## AlOF in amorphous form, reaction Al(OCH3)* + 2 F* → Al vacancy + AlF2(OCH3)(g) at a top Al atom (originally bonded to 4 F and 2 O), rebuilt surface structure, A_cell = 1.39 nm²
ωB97M-V//r²SCAN+rVV10 results
remark: not checked against measurements; one site of one small amorphous model
desorption energy of the etch product: 5.83 eV

## fluorinated α-Al2O3(0001), with 15.3 F per nm², reaction Al(acnac)2* + F* → Al vacancy + AlF(acnac)2(g) (acnac = 4-iminopent-2-en-2-olate) at a top Al atom (originally bonded to 3 O and 3 F), 1.37 nm² cell
HSE06-D3(BJ)//r²SCAN+rVV10 results
remark: not checked against measurements; a state may be metastable; crowded by its periodic images
desorption energy of the etch product: 2.39 eV

## (01-12) face of α-AlF3 after addition of one AlF3 formula unit, reaction AlBr* + 2 F* → AlF2Br(g) at the added Al atom (originally bonded to 5 F), lateral cell area of 1.92 nm²
rev-vdW-DF2//r²SCAN+rVV10 results
remark: not checked against measurements
desorption energy of the etch product: 2.74 eV

## bare β-Ga2O3(010), reaction GaCl3(CO)* + 3 H* (on O) → Ga vacancy holding 3 H + GaCl3(CO)(g) at a top Ga atom (originally bonded to 3 O), 1.37 nm² cell
rev-vdW-DF2//r²SCAN+rVV10 results
remark: not checked against measurements; a state may be metastable; the surface is metastable, as it has a lower form
desorption energy of the etch product: 2.16 eV

## (001) CuCl2, reaction Cu(NH3)* + 2 Cl* → Cu vacancy + CuCl2(NH3)(g) at a top Cu atom (originally bonded to 4 Cl), lateral cell area of 1.67 nm²
rev-vdW-DF2//r²SCAN+rVV10 results
remark: not checked against measurements; a lower magnetic state may exist; its electronic state is in doubt
desorption energy of the etch product: 1.90 eV

## F-covered monoclinic ZrO2(-111), 18.0 F atoms/nm², reaction Zr(acac)2* + 2 F* → Zr vacancy + ZrF2(acac)2(g) at a top Zr atom (originally bonded to already come out onto the surface, 6.4 Å from its site, and has 6 F), rebuilt surface structure, A_cell = 1.33 nm²
r²SCAN+rVV10 results
remark: not checked against measurements; crowded by its periodic images; includes a rearrangement of the surface; the surface has many rebuilt forms, and lower ones may exist; the surface is metastable, as it has a lower form
desorption energy of the etch product: 3.69 eV

## six-coordinated surface site of ScF3(100), reaction Sc(CH3)3* → Sc vacancy + Sc(CH3)3(g) at a top Sc atom (originally bonded to 6 F), lateral cell area of 1.62 nm²
rev-vdW-DF2//r²SCAN+rVV10 results
remark: not checked against measurements; includes a rearrangement of the surface; the vacancy's form may be peculiar to r2SCAN+rVV10
desorption energy of the etch product: 3.74 eV

## clean NiO(100), reaction NiCl2(NMe3)2* + 2 H* (on O) → Ni vacancy holding 2 H + NiCl2(NMe3)2(g) at a top Ni atom (originally bonded to 5 O), lateral cell area of 1.38 nm²
r²SCAN+rVV10 results
remark: not checked against measurements
desorption energy of the etch product: 2.07 eV